| Formula | Symmetry | Theory | Result |
|---|---|---|---|
| KMnO2 | Pnma | PBEsol | max. atomic spin moment ms 2.910 Bohr magnetons |
| Hf2ZrSSe5 | Cm | rev-vdW-DF2 | heat of formation -1.41 eV atom⁻¹ |